Task: estimate the MACE-MPA-0 (machine-learned potential) result for MnFe2Pt2Ni7 in #25.
Answer: bulk modulus 206 GPa

Task: estimate the SCAN result for the P_As defect (site 2 of 4) in Ga3Al2As4Sb in #8 (1 in 12) (remark: doubtful: it includes the strain energy of another functional's geometry).
Answer: substitution energy -0.08 eV